| compound | method | volume [Å³/atom] |
|---|---|---|
| CdI2-type HfS2 | SevenNet-0+D3(BJ) (machine-learned potential) | 21 |